DFT results

initially bare Al(100), then modified (added F: 12.6 per nm²), recoil ejection of AlF from the surface, kick along the outward normal to the group AlF as a whole with ligands that it shared with its neighbours, which has 5 Al-F, 2 Al-Al and 1 F-Al bonds to the surface and whose Al lies 1.16 Å below the highest atom, 1.27 nm² cell at 0 K by r2SCAN -> average Bader charge on the bonded Al neighbours prior to recoil 1.86 e, average Bader charge on the bonded F neighbours prior to recoil -0.89 e